When a bismuth substitutional on lead (BiPb) in lead zirconate titanate 50/50 (Pb2ZrTiO6) [R3m] (site 3a, first coordination shell 9 × O, average site–O distance 2.77 Å) is calculated with r²SCAN with HSE06 band edges + a polaron self-interaction correction (remark: a lower state may be missing; a charge may not be stable; this method missed its lab check on levels), the zero-phonon energy for hole capture at a centre of charge 0 is 3.31 eV, the Franck-Condon shift dFC for capture of a hole by a center of charge 0 is 0.76 eV, the average phonon energy for hole capture in charge state 0 is 77 meV, the classical barrier ΔEb for non-radiative hole capture in the 0 charge state is 2.15 eV and the free-to-bound emission linewidth at 300 K (hole capture in charge state 0) is 0.60 eV.